Calculated properties

crystal & symmetry & case & functional & remark & result & experiment \\
\hline
AuCuSn2 & #164 & - & AM05 & - & density of states within about 0.2 eV of the Fermi level 0.319 states/eV per atom; mean Fermi velocity 11.42 10⁵ m/s & - \\
GeSi7 & R3 & P substituting for Si (site 1 of 3), under -1.5% of biaxial strain in the (0001) plane ({111} on the underlying cubic axes), 1 in 28 & DFT-LDA & - & density of states within about 0.4 eV of the Fermi level 0.194 states/eV per atom & - \\
CdZn3S2Se2 & #156 & - & Stillinger-Weber (force field) & - & lowest optical phonon at the zone centre (negative if imaginary) 52.95 cm⁻¹ & - \\
(0 1 0) Mg2HgZnO4 surface & #38 & film 8.0 angstroms in thickness & r²SCAN+rVV10 & doubtful: the cells may differ in a second way, such as a distortion that only some of them made, so their differences needn't come from the stated change & surface energy 1.79 J/m2 & - \\
(1 1 0) B1 RbBr surface & - & film 7.3 angstroms in thickness & DFT-LDA & - & ionization energy 5.11 eV & - \\
2H-MoS2 & #194 & - & HSE06@PBE & - & computed widest gap near the Fermi level 1.298 eV; computed gap between filled and empty levels 1.298 eV & - \\
HfGeO4 & #88 & - & HSE06@PBE & - & computed widest gap near the Fermi level 5.988 eV; computed gap between filled and empty levels 5.988 eV & - \\
β-Ge3N4 & #176 & B_Ge, substituted fraction x = 1/12 & DFT (PBE) & doubtful & net spin moment of the cell 0.304 μB; largest spin moment on one atom 0.178 μB & - \\
In2AsSb & #166 & V_As^0, 28-atom supercell & DFT (PBE) & - & mean outward shift of the defect site's first shell of neighbours 0.345 Å; largest shift of a host atom 0.373 Å & - \\
(10-10) wurtzite AlN surface & - & film 13.5 angstroms in thickness & DFT (PBEsol) & doubtful: it includes the strain energy of another functional's geometry & surface energy 2.29 J/m2 & - \\
(0 1 0) SnGeN2 surface & #46 & film 3.9 angstroms in thickness & DFT (PBE) & - & surface energy 1.00 J/m2 & - \\
trigonal LiNbO3 & - & - & DFT (PBE) & - & computed band gap 3.61 eV & optical gap = 3.68 eV (direct, stoichiometric composition) \\
(0 1 0) MgCdZnO3 surface & #8 & film 10.0 angstroms in thickness & r²SCAN+D3(BJ) & doubtful: it includes the strain energy of another functional's geometry & surface energy 1.32 J/m2 & - \\
ZrOs2 & P63/mmc & W substituting for Zr, 1 in 12 & r2SCAN meta-GGA & - & substitution energy 2.44 eV & - \\
(11-20) AlInN2 surface & #166 & film 9.2 angstroms in thickness & MACE-MPA-0 (machine-learned potential) & - & surface energy 1.32 J/m2 & - \\
(1 1 0) zinc-blende GaP surface & - & film 5.8 angstroms in thickness & PBE+D3(BJ) & doubtful: it includes the strain energy of another functional's geometry & surface energy 1.10 J/m2 & surface energy = 1.9 J/m² (zinc-blende, (110) face) \\